Simulation summary

According to binary-encounter-Bethe (BEB) theory on G0W0 levels//ωB97X-D3(BJ), gaseous AsH(NEt2)2 (name: bis(diethylamino)arsine) (remark: not checked against measurements) has a 8 eV total electron ionisation (EI) cross-section of 0.0318 Å², a 10 eV total electron ionisation (EI) cross-section of 0.737 Å², a 12 eV total electron ionisation (EI) cross-section of 1.84 Å², a 15 eV total electron ionisation (EI) cross-section of 5.25 Å², a 20 eV total electron ionisation (EI) cross-section of 12.8 Å² and a 30 eV total electron ionisation (EI) cross-section of 23.6 Å².